r2SCAN+rVV10 predicts that a neutral O atom on As's site in (2×2) reconstruction of clean GaAs(111)B (1.66 nm² surface cell) (remark: this method missed its lab check; includes a rearrangement of the surface; the dopant has lost some of that site's bonds) has a 5th-layer-to-adatom segregation energy (negative if favourable) of 0.06 eV and an adatom-bearing-site surface segregation energy relative to the fifth atomic layer (negative if favorable) of -0.46 eV.
LAK on r2SCAN geometries predicts that an O atom (bonded to 3 In and 1 Ga; 2.96 Å from the defect) at interstitial H (charge +1; as a hydroxyl; nearest metals In at 2.5 Å, In at 2.6 Å, In at 2.8 Å, Ga at 2.9 Å and In at 3.0 Å) in amorphous oxide of In and Ga in the atomic ratio 2:1 (remark: such values missed their lab check; a learned potential made the glass; includes a lasting rearrangement of the glass) has an oxygen-17 quadrupolar coupling C_Q of -2.12 MHz.